Simulation summary

At the r2SCAN+rVV10 level, ZrIn$_2$S$_5$ (P$\bar{3}$m1) shows a cell volume per atom of 22.7 Å^3/atom. According to HSE, BaGeAs$_8$O$_{12}$F$_6$ (P2/m) has a cell volume per atom of 17.9 Å^3/atom. At the r²SCAN level, WRe2C (P3m1) shows a cell volume per atom of 12.7 Å^3/atom. According to r²SCAN, FeTiB (P$\bar{6}$2m) has a cell volume per atom of 10.1 Å^3/atom.